Computed values

Compound & Space group & Case & Method & Strain-induced change in total energy [meV atom⁻¹] & Uniaxial stress σ (positive in tension) [GPa] \\
\hline
AgFeO2 & R-3m & +1.5% uniaxial strain along [1-100] & PET-OMat-S (machine-learned potential) & 1.843 & 3.379 \\